Computed values

Crystal, Case, Theory, Remark, Result
amorphous InGaZnO4 of low density (5.24 g/cm³), "O atom (bonded to 2 In and 1 Ga; 3.10 Å from the defect) at an O vacancy (charge +2; the missing O was bonded to 1 In, 1 Ga and 1 Zn; nearest metals In at 2.2 Å, Zn at 2.2 Å, Ga at 2.8 Å, Zn at 3.1 Å and In at 3.5 Å)", DFT (r2SCAN), "not checked against measurements; a learned potential made the glass; includes a lasting rearrangement of the glass; without the cell's charged background, about 0.2 eV higher per unit of positive charge; with the core hole its sign may differ", "initial-state O 1s core-level shift (CLS) from the mean O binding energy in the defect-free film 0.07 eV; O 1s BE shift (initial state only, same atom, defective minus pristine) 0.20 eV"
amorphous indium gallium zinc oxide with an atomic ratio of In:Ga:Zn = 3:1:2, "O atom (bonded to 2 In and 1 Zn; to 3 In and 1 Zn without the defect; 3.16 Å from the defect) at interstitial H (charge -1; as a hydroxyl; nearest metals Zn at 2.5 Å, Ga at 2.6 Å, Zn at 2.6 Å, Zn at 2.6 Å and In at 2.7 Å)", DFT (r2SCAN), "not checked against measurements; a learned potential made the glass; it may ionize in a larger cell; metals trap two of the electrons, and in HSE06 such forms are almost never as stable as charge +1; includes a lasting rearrangement of the glass; without the cell's charged background, about 0.2 eV higher per unit of positive charge; with the core hole its sign may differ", "initial-state O 1s core-level shift (CLS) from the mean O binding energy in the defect-free film 0.17 eV; O 1s BE shift (initial state only, same atom, defective minus pristine) -0.65 eV"
amorphous In-Ga-Zn oxide (In:Ga:Zn = 5:1:3), "O atom (neighbours Zn at 1.98 Å (which has 4 O), In at 2.08 Å (5 O), In at 2.12 Å (5 O)), defect-free, quenched sample 4", DFT (r2SCAN), not checked against measurements; a learned potential made the glass, initial-state O 1s core-level shift (CLS) from the mean O binding energy in the defect-free film -0.56 eV
non-crystalline In-Ga oxide of metal composition In:Ga = 2:1, "O atom (of a hydroxyl; neighbours In at 2.10 Å (which has 6 O), In at 2.17 Å (5 O); H at 0.966 Å; 0.97 Å from the defect) at interstitial H (charge -1; as a hydroxyl; nearest metals In at 2.4 Å, In at 2.5 Å, In at 2.6 Å, Ga at 2.8 Å and In at 3.1 Å)", DFT (r2SCAN), "not checked against measurements; a learned potential made the glass; the structure isn't a minimum in HSE06; it may ionize in a larger cell; metals trap two of the electrons, and in HSE06 such forms are almost never as stable as charge +1; without the cell's charged background, about 0.2 eV higher per unit of positive charge; with the core hole its sign may differ", "initial-state O 1s core-level shift (CLS) from the mean O binding energy in the defect-free film -0.38 eV; O 1s BE shift (initial state only, same atom, defective minus pristine) -0.45 eV"
amorphous indium gallium zinc oxide with an atomic ratio of In:Ga:Zn = 2:1:1, "O atom (bonded to 1 In, 1 Ga and 2 Zn; 2.96 Å from the defect) at interstitial H (charge -1; as H on metal; nearest metals Zn at 1.7 Å, Zn at 1.7 Å, In at 2.5 Å, Ga at 3.0 Å and Zn at 3.2 Å)", DFT (r2SCAN), "not checked against measurements; a learned potential made the glass; usually not the lowest form at this charge; without the cell's charged background, about 0.2 eV higher per unit of positive charge; with the core hole its sign may differ", "initial-state O 1s core-level shift (CLS) from the mean O binding energy in the defect-free film -0.07 eV; O 1s BE shift (initial state only, same atom, defective minus pristine) 0.02 eV"
amorphous indium gallium zinc oxide with an atomic ratio of In:Ga:Zn = 4:2:3, "O atom (bonded to 2 In, 1 Ga and 1 Zn; 3.96 Å from the defect) at an O vacancy holding one H (charge +1; as H on metal; the missing O was bonded to 2 In and 1 Zn; nearest metals In at 2.0 Å, Zn at 2.1 Å, In at 2.1 Å, Ga at 3.5 Å and In at 3.5 Å)", DFT (r2SCAN), "not checked against measurements; a learned potential made the glass; without the cell's charged background, about 0.2 eV higher per unit of positive charge; with the core hole its sign may differ", "initial-state O 1s core-level shift (CLS) from the mean O binding energy in the defect-free film 0.74 eV; O 1s BE shift (initial state only, same atom, defective minus pristine) 0.02 eV"
non-crystalline In-Zn oxide of metal composition In:Zn = 1:3, "O atom (bonded to 2 In and 2 Zn; 2.47 Å from the defect) at an O vacancy holding two H (charge 0; as two H on metals; the missing O was bonded to 3 In and 1 Zn; nearest metals In at 2.1 Å, Zn at 2.1 Å, In at 2.2 Å, In at 2.6 Å and Zn at 2.9 Å)", DFT (r2SCAN), not checked against measurements; a learned potential made the glass; with the core hole its sign may differ, "initial-state O 1s core-level shift (CLS) from the mean O binding energy in the defect-free film -0.04 eV; O 1s BE shift (initial state only, same atom, defective minus pristine) -0.21 eV"
amorphous indium gallium zinc oxide with an atomic ratio of In:Ga:Zn = 2:1:2, "O atom (bonded to 3 In and 1 Zn; 2.96 Å from the defect) at interstitial H (charge -1; as H on metal; nearest metals In at 1.9 Å, In at 2.0 Å, Zn at 3.1 Å, Zn at 3.3 Å and Zn at 3.5 Å)", DFT (r2SCAN), "not checked against measurements; a learned potential made the glass; usually not the lowest form at this charge; includes a lasting rearrangement of the glass; without the cell's charged background, about 0.2 eV higher per unit of positive charge; with the core hole its sign may differ", "initial-state O 1s core-level shift (CLS) from the mean O binding energy in the defect-free film -0.57 eV; O 1s BE shift (initial state only, same atom, defective minus pristine) -0.15 eV"
amorphous indium gallium zinc oxide with an atomic ratio of In:Ga:Zn = 1:3:2, "O atom (bonded to 1 Ga and 2 Zn; 2.73 Å from the defect) at interstitial H (charge -1; as a hydroxyl; nearest metals Zn at 2.3 Å, Ga at 2.4 Å, Ga at 2.4 Å, In at 2.8 Å and In at 3.2 Å)", DFT (r2SCAN), "not checked against measurements; a learned potential made the glass; metals trap two of the electrons, and in HSE06 such forms are almost never as stable as charge +1; includes a lasting rearrangement of the glass; without the cell's charged background, about 0.2 eV higher per unit of positive charge; with the core hole its sign may differ", "initial-state O 1s core-level shift (CLS) from the mean O binding energy in the defect-free film -0.45 eV; O 1s BE shift (initial state only, same atom, defective minus pristine) 0.19 eV"